Calculated properties

With r2SCAN+U, we obtain for yttrium vanadium oxide (Y2VO5) (C2/c, no. 15) a nearest neighbours (V–O) of 1.76 Å and a nearest neighbours (Y–O) of 2.19 Å. With DFT (r2SCAN), we obtain for the (001) SrB2O4 surface (Pbcn, no. 60) (top layer O, then B) a surface energy of 0.38 J/m².